We ran DD-RSH-CAM on interstitial Cr in HfZrO4 (P21) (an ordered alloy) and found that its distance from the Cr atom to its nearest neighbour, O (charge +5) is 1.66 Å, its distance from the Cr atom to its nearest neighbour, O (charge +4) is 1.81 Å, its distance from the Cr atom to its nearest neighbour, O (charge +3) is 1.90 Å, its distance from the Cr atom to its nearest neighbour, O (charge +2) is 1.91 Å, its distance from the Cr atom to its nearest neighbour, O (charge +1) is 1.93 Å and its distance from the Cr atom to its nearest neighbour, O (charge 0) is 1.94 Å.